Calculated properties

## alpha-Al2O3 in R-3c, F on O's site next to Ga on Al's site, charge -1, atom: Al with 5 O at 1.81 to 1.99 Å and 1 F at 1.90 Å, 1.9 Å from the defect
r²SCAN ΔSCF results
remark: such values missed their lab check, which had only other elements
binding-energy shift of the Al 2p photoemission peak from its position in the defect-free material: 0.10 eV
Al 2p BE shift due to initial-state effects, relative to the perfect lattice: 0.11 eV
core-hole screening component of the aluminum 2p XPS chemical shift vs. the defect-free crystal: -0.01 eV

## wurtzite AlN, pair made of the N self-interstitial and the N self-interstitial, charge +2, atom: Al with 5 N at 1.79 to 2.32 Å and 2 Al at 2.60 to 2.61 Å, 1.8 Å from the defect
HSE06 ΔSCF on r²SCAN geometries results
remark: such values missed their lab check, which had only other elements
binding-energy shift of the Al 2p photoemission peak from its position in the defect-free material: 1.42 eV